TiTa3C2Ge2 in P3m1
functional: r2SCAN
DOS within ~0.2 eV of E_F: 0.424 states/eV per atom
Voigt–Reuss–Hill shear modulus: 94.45 GPa
Hill-averaged Young's modulus: 245.6 GPa
elastic modulus C11: 279.3 GPa
elastic modulus C12: 158.6 GPa
elastic modulus C13: 164.8 GPa